DFT results

Within r2SCAN shifted to the HSE06 gap, SrCaSn(PO4)2 [No. 11] is found to have a photon energy at which the direct absorption coefficient reaches 1 μm⁻¹ of 5.60 eV, a theoretical absorption onset energy minus bandgap of 0.00 eV, a photon energy at which the direct absorption coefficient reaches 10 μm⁻¹ of 5.61 eV, a direct optical absorption coefficient α at λ = 589 nm of 0.00 per μm and a limiting efficiency of a 0.5-micrometre-thick solar cell based on the direct absorption spectrum of 0.0 %.